crystal  symmetry  system  method  remark  result
YPd2Ge2  I4/mmm, No. 139  +1% uniaxial strain along [100]  vdW-DF3-opt1  -  electronic DOS in a window of about ±0.2 eV centered on the Fermi energy 0.507 states/eV per atom
BeCdZn2S4  Cm  -  DFT (PBEsol)  without LO-TO splitting  highest optical phonon frequency at Γ 552 cm^-1
Ga2S2Te  Cc, No. 9  +1.5% uniaxial strain along [100]  evGW0@PBEsol  -  computed energy band gap 2.98 eV
ScAsO4  P2/c, No. 13  -  r2SCAN meta-GGA  -  reciprocal of the direction-averaged inverse hole effective mass 2.838 m_0